DFT results

| Compound | Symmetry | Method | Volume [Å³ per atom] |
|---|---|---|---|
| SnGe3Si6 | #160 | r2SCAN | 22 |
| C8H26Al2N4 | #2 | r2SCAN+rVV10 | 8 |